| Formula | Theory | E_rel (start = 0) [eV] |
|---|---|---|
| Si: the Si(001) surface with 2 Ge and 3 H added, structure 1ad580 | PBEsol | 0.02 |
| HfO2: polar orthorhombic HfO2 with 2 O, 1 Zr and 2 H added, and 1 Hf removed, in charge state +2, structure f937c7 | DFT (r2SCAN) | -1.06 |